Computed values

| Formula | Space group | Case | Method | Remark | Eigenvalue of A(²⁹Si) closest to zero [MHz] | Intermediate-magnitude principal value of the ²⁹Si hyperfine tensor [MHz] | ²⁹Si HF tensor principal value Aii (largest in magnitude) [MHz] |
|---|---|---|---|---|---|---|---|
| diamond cubic Si | - | carbon interstitial defect (C_i), charge +1, spin 1/2, about C2v symmetry, nucleus: Si with 4 Si at 2.34 to 2.36 Å, 5.32 Å from the atom with the most spin, mean of 4 alike | HSE06 | the isotropic part lacks core polarization | -6.28 | -6.62 | -10.7 |
| alpha-quartz SiO2 | - | copper interstitial defect (Cu_i), charge 0, spin 1/2, about C2 symmetry, nucleus: Si with 4 O at 1.64 to 1.71 Å and 1 Cu at 2.33 Å, 2.33 Å from the atom with the most spin | HSE06 | this charge is never the stable one; the isotropic part lacks core polarization | -227 | -232 | -283 |
| 4H-SiC | P6_3mc, #186 | copper replacing silicon (Cu_Si), 4H polytype, charge -2, spin 1/2, on the hexagonal site of Si, about Cs symmetry, nucleus: Si with 4 C at 1.81 to 1.91 Å, 3.06 Å from the atom with the most spin, mean of 2 alike | HSE06 | the isotropic part lacks core polarization | -9.28 | -9.56 | -11.8 |